## SbGaCl6 (C2)
r2SCAN+D3(BJ) results
hole mass (harmonic mean over directions): 2.570 m_e
median energy of the optical transitions: 6.673 eV